Calculations on a P_O center (4-fold site) in LiScSi2O6 pyroxene in C2/c (1 of 24 replaced) with hybrid DFT (HSE06) yield a unit-cell edge length a of 10.05 Å, a b lattice parameter of 9.009 Å, a unit-cell parameter c of 5.380 Å, a mean nearest-neighbor distance dNN of the dopant site of 2.129 Å and a relative change in volume per atom of 3.496 %. With DFT (PBEsol), we obtain for Ga2SnBi2 in I4/mmm a unit-cell edge length a of 3.814 Å, a unit-cell parameter c of 17.56 Å, a mass density of 8.792 g/cm3, an average nearest-neighbour interatomic distance of 3.006 Å and a shortest interatomic distance of 2.697 Å. Calculations on Ir substituting for Cu in delafossite CuAlO2 in R-3m (1 in 16) with DFT (r2SCAN) yield a unit-cell edge length a of 2.844 Å, a unit-cell parameter c of 17.04 Å, a ⟨d⟩ from the doped site to its 2 NNs of 1.974 Å and a relative change in volume per atom of 0.544 %. Calculations on Mg8SiGe3 in Pm-3m with DFT (r2SCAN) yield a unit-cell edge length a of 6.347 Å. Calculations on a F_O center in Ca6Ge2O in P21/c (1 of 4 replaced) with DFT (r2SCAN) yield a unit-cell edge length a of 6.766 Å, a b lattice parameter of 7.085 Å, a unit-cell parameter c of 11.76 Å, a ⟨d⟩ from the doped site to its 6 NNs of 2.556 Å and a relative change in volume per atom of 2.313 %. Calculations on SnAsSe3 in P63mc with r²SCAN+D3(BJ) yield a unit-cell edge length a of 3.853 Å, a unit-cell parameter c of 19.00 Å, a mass density of 5.855 g/cm3, an average nearest-neighbour interatomic distance of 2.703 Å and an average spacing between adjacent layers of 9.499 Å. Calculations on a Cd_Hg center (site 2 of 2) in MgHg2Zn3Te6 in P3m1 (1 of 8 replaced) with DFT (r2SCAN) yield a unit-cell edge length a of 4.458 Å, a unit-cell parameter c of 22.10 Å, a ⟨d⟩ from the doped site to its 4 NNs of 2.801 Å and a relative change in volume per atom of -0.010 %. With hybrid DFT (HSE06), we obtain for BaI2O6 in C2/c a unit-cell edge length a of 12.45 Å, a b lattice parameter of 8.383 Å, a unit-cell parameter c of 8.335 Å, a mass density of 4.701 g/cm3, an average nearest-neighbour interatomic distance of 1.908 Å and a cell angle beta (conventional cell) of 127.7 deg. In the lab, BaI2O6 (C2/c) shows a density of 5.23 g/cm³ (293 K). With DFT (r2SCAN), we obtain for LiTaCoAl in F-43m a unit-cell edge length a of 5.901 Å. With hybrid DFT (HSE06), we obtain for ScAgV2O7 in C2 a unit-cell edge length a of 7.315 Å, a b lattice parameter of 8.640 Å and a unit-cell parameter c of 4.933 Å. Calculations on Ta3W3Mo in R3m with DFT (r2SCAN) yield a unit-cell edge length a of 4.533 Å and a unit-cell parameter c of 19.58 Å. Calculations on B substituting for C in LaCo3CuC in P6/mmm (1 in 6) with DFT (r2SCAN) yield a unit-cell edge length a of 5.108 Å, a unit-cell parameter c of 6.684 Å, a ⟨d⟩ from the doped site to its 6 NNs of 1.998 Å and a relative change in volume per atom of 0.451 %. With DFT (r2SCAN), we obtain for Nb4ZnC2P in Amm2 a unit-cell edge length a of 12.44 Å, a b lattice parameter of 3.236 Å, a unit-cell parameter c of 5.605 Å, a mass density of 7.240 g/cm3, an average nearest-neighbour interatomic distance of 2.319 Å and an avg. distance from P to its 6 NNs of 2.541 Å. Calculations on a (110)-oriented film of Ta3Pt4 (approximately 7 Å thick) with DFT (PBEsol) yield a unit-cell edge length a of 4.741 Å, a b lattice parameter of 20.21 Å, an average nearest-neighbour interatomic distance of 2.646 Å and a vertical distance between the top and bottom atoms of 4.741 Å. Calculations on a Cl_Te center (site 2 of 2) in Cd2Hg2SeTe3 in Amm2 (1 of 12 replaced) with DFT (r2SCAN) yield a unit-cell edge length a of 4.568 Å, a b lattice parameter of 9.248 Å, a unit-cell parameter c of 12.87 Å, a ⟨d⟩ from the doped site to its 4 NNs of 3.003 Å and a relative change in volume per atom of 0.554 %. With DFT (r2SCAN), we obtain for an Au_Cu center in CuAl7 in P4/mmm (1 of 4 replaced) a unit-cell edge length a of 3.959 Å, a unit-cell parameter c of 7.893 Å, a ⟨d⟩ from the doped site to its 12 NNs of 2.811 Å and a relative change in volume per atom of 1.177 %. With DFT (r2SCAN), we obtain for a Cu_Co center in TiVMoCo in P4mm (1 of 8 replaced) a unit-cell edge length a of 3.040 Å, a unit-cell parameter c of 5.954 Å, a ⟨d⟩ from the doped site to its 14 NNs of 2.806 Å and a relative change in volume per atom of 0.502 %. With DFT (PBEsol), we obtain for Sb substituting for Si in Mn2AlSi in P4/mmm (1 in 8) a unit-cell edge length a of 2.895 Å, a unit-cell parameter c of 5.625 Å, a ⟨d⟩ from the doped site to its 8 NNs of 2.493 Å and a relative change in volume per atom of 2.278 %. With r²SCAN+D3(BJ), we obtain for a B_Sn center in 1T-tin diselenide (1 of 9 replaced) a unit-cell edge length a of 3.782 Å, a unit-cell parameter c of 6.360 Å, a ⟨d⟩ from the doped site to its 6 NNs of 2.530 Å and a relative change in volume per atom of 0.391 %. Calculations on an Y_Sc center in lutetium scandate (LuScO3) in P63/mmc (1 of 6 replaced) with hybrid DFT (HSE06) yield a unit-cell edge length a of 3.541 Å, a unit-cell parameter c of 12.43 Å, a ⟨d⟩ from the doped site to its 5 NNs of 2.162 Å and a relative change in volume per atom of 1.836 %. With DFT (PBEsol), we obtain for Ni substituting for Al in Ag9Al2Sn in P4/mmm (1 in 4) a unit-cell edge length a of 4.121 Å, a unit-cell parameter c of 11.78 Å, a ⟨d⟩ from the doped site to its 12 NNs of 2.817 Å and a relative change in volume per atom of -1.230 %. With r²SCAN+D3(BJ), we obtain for ZrTi4S10 in P-3m1 a unit-cell edge length a of 3.463 Å and a unit-cell parameter c of 28.59 Å. With DFT (r2SCAN), we obtain for ditungsten boride (W2B) in I4/mcm a unit-cell edge length a of 5.565 Å, a unit-cell parameter c of 4.767 Å, a mass density of 17.03 g/cm3, an average nearest-neighbour interatomic distance of 2.384 Å and a shortest interatomic distance of 2.383 Å. As measured, it has a = 5.56 Å (tI12) and a density of 17.09 g/cm³ (tetragonal, theoretical (X-ray) density). Calculations on Fe4Co5 in I4/mmm with DFT (r2SCAN) yield a unit-cell edge length a of 8.506 Å and a unit-cell parameter c of 2.829 Å.